1. Q³ α-cristobalite SiO2(101) surface (4.9 SiOH nm⁻²), band of the Si-O stretch of OH bonded to Si (mixed with the bend of OH bonded to Si; motion of the slab's own bonds; 5 modes per cell) at the reacting site before the step O-H* + InMe3 → O-InMe2* + CH4, 1.6 nm² surface cell: r2SCAN+rVV10 (remark: such values missed their lab check in r2SCAN+rVV10) lower end of the band's harmonic frequency range 891 1/cm, ω_harm (highest mode of the band) 957 1/cm
2. fluorinated m-HfO2(-111) slab with 18.3 F atoms per nm² of surface, surface Hf atom (bonded to 5 F and 2 O, and to O of the adsorbate; 1.0 Å below the adsorbate-free surface's top heavy atom) beside intact adsorbed SiMe3(OMe), adsorbed at an areal density of 0.76/nm²: r2SCAN ΔSCF on r2SCAN+rVV10 geometries (remark: its lab check passed, but had no case like this; the surface is metastable, as it has a lower form; a bond of the surface opens; less sure, as electrons probably drifted into a level that the hole pulls down; less sure for a transition metal in a compound) hafnium 4f7/2 core-electron binding energy shift (ΔCEBE) from the same level in the substrate 2.02 eV, relaxation contribution to the Hf 4f7/2 chemical shift with respect to the substrate peak 0.35 eV